Simulation summary

With ωB97M-V/SMD//B3LYP-D4 with no outer waters, we obtain for aqueous [Mn(OH)3(H2O)]⁻ (distorted tetrahedral, sextet) an intrinsic atomic orbital charge on Mn of 1.38 e, a mean intrinsic atomic orbital charge per hydroxide ligand of -0.81 e, an intrinsic atomic orbital charge on the water ligand of 0.06 e, an intrinsic atomic orbital charge on the most positive H of 0.427 e and a spin population on Mn of 4.75.
Calculations on the [MnF(H2O)5]²⁺ complex in water (high-spin octahedral, S = 2) with ωB97M-V/SMD//B3LYP-D4 with no outer waters yield an intrinsic atomic orbital charge on Mn of 1.78 e, an intrinsic atomic orbital charge on the F ligand of -0.57 e, a mean intrinsic atomic orbital charge per water ligand of 0.16 e, an intrinsic atomic orbital charge on the most positive H of 0.462 e and a spin population on Mn of 3.82.